PET-MAD-S 1.6 (machine-learned potential) gives rhombohedral AsF6Tl (R-3, rhombohedral) a formation enthalpy of -2.4 eV atom⁻¹.
PBEsol gives the (010) facet of double perovskite La2NiO6Pt (11.3 Å thick film) a surface energy γ of 1.2 J m⁻².
mBEEF gives rhombohedral Al2Co2Ti (R3m, rhombohedral) a mean density of states in a window of roughly ±0.2 eV centred on E_F of 0.834 states/eV per atom, a spin polarisation near the Fermi level of -25.27 % and a max. atomic spin moment m_s of 1.339 μB.
PBEsol gives orthorhombic GePt4Y (Pmma, orthorhombic) a Θ_D (elastic) of 251.6 K.
LDA predicts that a 2D sheet of β-CuI (P-3m1, trigonal) (2 layers thick) has an E_vac − E_VBM of 5.0 eV. Measurements on CuI (F-43m) find an ionisation energy of 5.2 eV.
optB88-vdW gives the (110) facet of orthorhombic NNb3Si (Cmcm, orthorhombic) (12.5 Å thick film) (remark: doubtful: it includes the strain energy of another functional's geometry) a surface energy γ of 2.5 J m⁻².
r²SCAN predicts that the point defect Si_{Ti} in MoSi2-type PdTi2 (1 of 18 replaced) has a mean density of states in a window of roughly ±0.4 eV centred on E_F of 0.725 states/eV per atom.
r²SCAN predicts that the (100) facet of tetragonal CaMnSb2 (P4/nmm, tetragonal) (6.4 Å thick film) (remark: not the ground state; doubtful: it includes the strain energy of another functional's geometry) has a surface energy γ of 0.9 J m⁻².
PBEsol predicts that rhombohedral NRhTi2 (R-3m, rhombohedral) (remark: without LO-TO splitting) has a highest phonon wavenumber at q = 0 (without LO–TO splitting) of 607 1/cm.
r²SCAN gives the neutral point defect V_{Sr} (10-fold site) in tetragonal OSr2Te (P4/nmm, tetragonal) (32-atom supercell, referenced to the pure elements) a defect formation energy of 6.2 eV.
HSE06 predicts that tetragonal CoPRh (P4/nmm, tetragonal) has a mean density of states in a window of roughly ±0.2 eV centred on E_F of 0.502 states/eV per atom.
r²SCAN predicts that the (11-20) surface of SrSbAsO6 (P312) (10.2 Å film) has a computed smallest valence-to-conduction band gap at the same k-point of 3.022 eV.
r2SCAN+rVV10 predicts that the point defect Nb_{Bi} in trirutile Bi2MgO6 (1 of 8 replaced) has a ΔE_sub of -6.7 eV.
PBEsol gives the neutral point defect V_{Mo} in orthorhombic MgMoO4 (Cmcm, orthorhombic) (36-atom supercell, referenced to the pure elements) a defect formation energy of 11.7 eV.
LDA gives the (010) facet of orthorhombic Co2LaZn5 (Immm, orthorhombic) (7.2 Å thick film) (remark: doubtful) a mean density of states in a window of roughly ±0.2 eV centred on E_F of 0.609 states/eV per atom.
PBEsol predicts that the neutral point defect V_{Ni} in tetragonal MgNi4P2 (P4_2/mnm, tetragonal) (28-atom supercell, referenced to the pure elements) has a defect formation energy of 1.5 eV.
PBEsol gives the (010) facet of orthorhombic BiCu3S4 (Pmn2_1, orthorhombic) (13.0 Å thick film) a surface energy γ of 0.3 J m⁻².
rVV10 predicts that the point defect Zn_{In} in trigonal Ga5InS6 (P3m1, trigonal) (1 of 4 replaced) has a computed widest band gap in the vicinity of the Fermi level of 0.638 eV and a computed energy separation between the highest filled and lowest empty states of 0.000 eV.
HSE06 predicts that the (010) facet of monoclinic Al2Ga3P4Sb (Cm, monoclinic) (5.9 Å thick film) has a ⟨d_NN⟩ of 2.372 angstrom, a height difference between the highest and lowest nuclei in the film of 4.867 angstrom and a minimum atomic pair distance r_min of 2.318 angstrom.
PBEsol gives a thin film exposing the (001) face of Mo2NbV6 (~9 Å thick, indexed on the ordered crystal's axes, outermost V replaced by Ti) an electron work function of 3.4 eV.
OFR2 predicts that In3GaPSb3 (P1) (remark: doubtful: the k-points may have missed a band edge, or a crossing of bands) has a computed energy separation between the highest filled and lowest empty states of 0.109 eV.
PBEsol gives the (10-10) facet of hexagonal CsI3Ni (P6_3/mmc, hexagonal) (20.5 Å thick film) (remark: not the ground state) an E_vac − E_VBM of 4.2 eV.
LDA gives the (001) facet of cubic IrSbTe (P2_13, cubic) (6.4 Å thick film) an electron affinity χ of 4.6 eV.
BEEF-vdW predicts that Ta6WMo5 (Immm) (remark: doubtful: it includes the strain energy of another functional's geometry) has a formation enthalpy of -0.2 eV atom⁻¹.
HSE06 predicts that the point defect Rb_{Ba} (site 2 of 2) in nine-layer rhombohedral BaO3Ru (1 of 6 replaced) has a mean density of states in a window of roughly ±0.4 eV centred on E_F of 0.332 states/eV per atom.
r²SCAN gives the point defect Te_{In} in monoclinic InNbO4 (1 of 4 replaced) a computed widest band gap in the vicinity of the Fermi level of 2.263 eV and a computed energy separation between the highest filled and lowest empty states of 0.000 eV.
WC gives the point defect Mg_{Cu} (site 1 of 2) in monoclinic Cu2NiO4Sn (P2/m, monoclinic) (1 of 8 replaced) (remark: doubtful: the moment doesn't fit the electron count, so bands are partly filled on this k-mesh) a computed energy separation between the highest filled and lowest empty states of 0.000 eV.
MS1 predicts that Ti substituting for Cu in chalcostibite CuSbS2 (Pnma) (25% Ti) (remark: doubtful) has a M_tot per cell of 0.425 μB and a max. atomic spin moment m_s of 0.333 μB.
rMS-RPBEl predicts that the neutral point defect Si_{C} in tetragonal CCeCr2Si2 (P4/mmm, tetragonal) (24-atom supercell, referenced to the pure elements) (remark: doubtful: it includes the strain energy of another functional's geometry) has a defect formation energy of 2.2 eV.
r²SCAN predicts that monoclinic Nb2NiPt (C2/m, monoclinic) has a formation enthalpy of -0.4 eV atom⁻¹.
PBEsol predicts that a neutral Zr-on-Sn antisite in Zr6RhSn (Pm-3) (32-atom cell) has a mean density of states in a window of roughly ±0.4 eV centred on E_F of 1.159 states/eV per atom.
r²SCAN predicts that the (001) surface of ScZrGe (P4/nmm) (7.5 Å film) has a computed band gap of 0.0 eV.